Computed values

compound & symmetry & case & theory & remark & result \\
\hline
(11$\bar{2}$0)-oriented trigonal potassium hexahydridosilicate surface & - & 5.3 Å film & HSE06 & - & slab thickness d between the centres of the outermost atoms 4.431 Å; shortest interatomic contact 1.552 Å \\
(11$\bar{2}$0)-oriented rhombohedral LaOH surface & R$\bar{3}$m & 6.0 Å film & HSE06 & - & slab thickness d between the centres of the outermost atoms 4.148 Å; shortest interatomic contact 2.270 Å \\
(100)-oriented monoclinic AcHO$_2$ surface & P2$_1$ & 8.5 Å film & HSE06 & - & slab thickness d between the centres of the outermost atoms 8.350 Å; shortest interatomic contact 0.959 Å \\
(11$\bar{2}$0)-oriented rhombohedral rubidium potassium hydride Rb$_4$KH$_5$ surface & R$\bar{3}$m & 4.1 Å film & HSE06 & - & slab thickness d between the centres of the outermost atoms 1.959 Å; shortest interatomic contact 2.581 Å \\
(11$\bar{2}$0)-oriented rhombohedral CaZnPH surface & R$\bar{3}$m & 4.0 Å film & r2SCAN & - & slab thickness d between the centres of the outermost atoms 2.170 Å; shortest interatomic contact 1.657 Å \\
(110)-oriented monoclinic potassium copper hydride KCuH$_2$ surface & C2/m & 16.6 Å film & PBEsol & - & slab thickness d between the centres of the outermost atoms 16.38 Å; shortest interatomic contact 1.535 Å \\
CoPtNiSi3 & R3m & (11-20) surface, 5.6 Å film & r2SCAN & doubtful: the cells may differ in a second way, such as a distortion that only some of them made, so their differences needn't come from the stated change & slab thickness d between the centres of the outermost atoms 3.773 Å \\
(110)-oriented cubic barium silver aluminum hydride BaAgAlH$_6$ surface & F$\bar{4}$3m & 10.8 Å film & PBEsol & - & slab thickness d between the centres of the outermost atoms 10.53 Å; shortest interatomic contact 1.652 Å \\